hexagonal RbCrCl3
functional: DFT (PBE)
calculated minimum direct band gap: 0.13 eV

orthorhombic BaTeSe (space group Ima2)
functional: r2SCAN meta-GGA
calculated bandgap: 0.84 eV